Calculated properties

r2SCAN run on La2NbRh3Be12 (space group P6/mmm) finished: net magnetic moment μ = 0.00 μ_B/atom
r²SCAN+U run on K2Co2(SO4)3 (space group P2_1) (remark: the magnetic order is undecided) finished: net magnetic moment μ = 0.00 μ_B/atom
r²SCAN+U run on AgPb2Cu2V3O12 (space group I4_1/a) (remark: the magnetic order is undecided) finished: net magnetic moment μ = 0.00 μ_B/atom
r2SCAN run on layered perovskite BaLa4Ti4O15 finished: net magnetic moment μ = 0.00 μ_B/atom
r2SCAN run on LaY2Zr6N9 (lanthanum yttrium zirconium nitride) (space group I4/mmm) finished: net magnetic moment μ = 0.00 μ_B/atom
r2SCAN run on Li2Ge2(AsO6)(AsO4) (space group R3) finished: net magnetic moment μ = 0.00 μ_B/atom
HSE06+D3 run on SmSbS3 (space group Pnma) (remark: 4f moments left out) finished: net magnetic moment μ = 0.00 μ_B/atom
r2SCAN run on Ti4V4Fe15Si9 (space group F-43m) (remark: the magnetic order is undecided) finished: net magnetic moment μ = 0.03 μ_B/atom
HSEsol run on InGaTe2 (indium gallium telluride) (space group I4/mcm) finished: net magnetic moment μ = 0.00 μ_B/atom
r2SCAN run on Ta2ZnAl5 intermetallic (space group P4/mmm) finished: net magnetic moment μ = 0.00 μ_B/atom
r2SCAN run on LiFeRhSi3 (lithium iron rhodium silicide) (space group P-3m1) finished: net magnetic moment μ = 0.00 μ_B/atom
r2SCAN run on yttrium molybdate (space group P-1) finished: net magnetic moment μ = 0.00 μ_B/atom